Simulation summary

Ga₅Ag₇ (C2/m); r²SCAN; free-carrier plasma frequency: 6.06 eV; root-mean-square Fermi velocity: 9.16 ×10⁵ m/s; ρ·λ: 13.0 ×10⁻¹⁶ Ω m²; lowest free-carrier plasma energy: 5.78 eV; largest principal plasma frequency: 6.26 eV; figure of merit ρλ along the optimal transport axis: 12.0 ×10⁻¹⁶ Ω m²
AlNi₈Ge₂ (C2/m); r²SCAN; hyperbolic bandwidth: 0.00 eV; absorptive part ε_2 of the interband dielectric function averaged from 800 to 2500 nm: 41
GaFeHf₂ (P4/mmm); r²SCAN; real part of the dielectric function at 633 nm: 12; imaginary permittivity ε″ at 633 nm: 22
GaNi₂Ge (P2₁); r²SCAN; unscreened Drude plasma frequency ħω_p: 3.99 eV; smallest eigenvalue of the unscreened plasma frequency tensor: 3.79 eV; energy of the lowest plasmon mode: 18.01 eV; localized surface plasmon resonance quality factor −ε_1/ε_2 at 633 nm: 0.01; percentage of solar radiation absorbed by an opaque slab: 44 %; light transmittance τ_v of a 10 nm layer: 22 %
KTl2UI6 (R3); r2SCAN+U; U magnetic moment: 2.87 Bohr magnetons
Ni₅Sr₂Ge₄ (C2/m); r²SCAN; hyperbolic bandwidth: 0.00 eV; absorptive part ε_2 of the interband dielectric function averaged from 800 to 2500 nm: 27
Mo₂Fe₂KO₁₀H₃ (C2/m); r2SCAN+U; m_h* along a: 6.8 mₑ; effective mass of holes in the b direction: 15 mₑ
BaCuCmO2(BO3) (P4bm); r²SCAN; ab-plane hole mass: 0.43 mₑ